Simulation summary

formula; symmetry; case; functional; remark; result
the reaction cyclo[CH(SiI3)CHCHCHCH]* → (Cp)* + SiI3* on Ni-terminated δ-Ni2Si(100) (axes b < a < c); -; -; harmonic transition-state theory on optB88-vdW//rev-vdW-DF2; the same calculation in rev-vdW-DF2 missed its lab check on barriers; "decadic logarithm of the forward rate coefficient in s⁻¹ at 200 °C 7.7; decadic logarithm of the forward rate coefficient in s⁻¹ at 300 °C 8.7; decadic logarithm of the forward rate coefficient in s⁻¹ at 400 °C 9.5; common logarithm of the rate constant of the back reaction in s⁻¹ per site, at 300 °C and unit coverages -4.3; log10 of the reactive sticking coefficient at 300 °C 0.0"
the gas-phase dissociative electron attachment e⁻ + Si(SiH3)3 → Si(SiH3)2 + SiH3⁻; -; -; ωB97M-V//ωB97X-D3(BJ); not checked against measurements; thermodynamic energy threshold E_thr at 0 K 1.09 eV
alpha-quartz SiO₂; P3₂21; F–F defect pair (F_{O}–F_{O}), charge +1, spin 1/2, about C1 symmetry, nucleus: O with 2 Si at 1.60 to 1.63 Å, 1.6 Å from the atom with the most spin; r²SCAN on HSE06 geometries; this charge is never the stable one; "¹⁷O C_Q -5.62 MHz; spin-up minus spin-down electron count in the atom's Voronoi cell 0.031 electrons"
diamond cubic Si; -; C–As defect pair (Cᵢ–As_{Si}), charge 0, spin 1/2, about Cs symmetry, nucleus: Si with 3 Si at 2.31 to 2.37 Å and 1 As at 2.34 Å, 3.36 Å from the atom with the most spin, mean of 2 alike; r²SCAN on HSE06 geometries; "sensitive to the k-mesh; the isotropic part lacks core polarization"; "isotropic hyperfine constant a(²⁹Si) -38.8 MHz; ²⁹Si anisotropic hyperfine parameter b (with A∥ = a + 2b) -5.41 MHz"
gaseous SeCl2⁻; -; doublet, anion of: selenium dichloride; ωB97X-D3(BJ); -; ZPE 0.034 eV
Cr on W's site beside O on Se's site in free-standing monolayer 2H-WSe2; -; -; rev-vdW-DF2; "its spin or shape changed in this method; not checked against measurements"; association energy (neutral pair from neutral constituents, positive means attraction) -0.12 eV
Al_Ni substitutional defect in amorphous Ni₅₅W₄₅; -; mean of the per-site values; PBEsol on r²SCAN geometries; "not checked against measurements; a learned potential made the glass"; E_sub with μ_Al and μ_Ni set to the bulk elements -0.53 eV
magnesium- and hafnium-codoped wurtzite AlN, with 8.33% and 8.33% of cation sites occupied, respectively; -; (0001) growth plane, 0% biaxial strain, disorder represented by a single quasi-random Al₄₀Mg₄Hf₄N₄₈ supercell; r²SCAN+rVV10; -; "mean Z*_⊥(Al), perpendicular to c 2.56 e; mean Z*_zz of Al (z ∥ c) 2.72 e; mean Z*_⊥(Mg), perpendicular to c 1.83 e; mean Z*_zz of Mg (z ∥ c) 2.05 e; mean Z*_⊥(Hf), perpendicular to c 3.51 e; mean Z*_zz of Hf (z ∥ c) 4.02 e"